With DFT (PBEsol), we obtain for Ta2GaC [R3m] an average volume per atom of 14 Å3/atom.
Calculations on trigonal In2Al2NP3 [P3m1] with DFT (r2SCAN) yield an average volume per atom of 20 Å3/atom.
Calculations on orthorhombic Cs2V2Br5Cl [Amm2] with DFT (PBEsol) (remark: not the ground state) yield an average volume per atom of 30 Å3/atom.
With SevenNet-0 (machine-learned potential), we obtain for anti-ThCr2Si2-type Er2BiO2 [I4/mmm] an average volume per atom of 20 Å3/atom.